crystal, symmetry, functional, average volume per atom [Å^3/atom]
Ag3La, "Fm-3m, cubic", r2SCAN meta-GGA, 22.7